DFT results

Q: What does r²SCAN give for the (1 1 0) face of Tb₂CdGe₂ (P4/mbm)?
A: The WF is 3.72 eV.